DFT results

TaNiGa intermetallic (F-43m) (-1% equibiaxial strain in (001)) was studied in PET-OMat-S (machine-learned potential), where its lowest q = 0 optical phonon frequency ν_opt (minus sign if imaginary) equals 193.3 1/cm.